First-principles data

the Mn-Fe-Al compound Mn$_2$FeAl$_3$ [C2/m, #12] was studied in r2SCAN, with independent particles, where its 248 nm k value of the film equals 2.34 and its thin-film refractive index (n) at λ = 248 nm equals 2.29.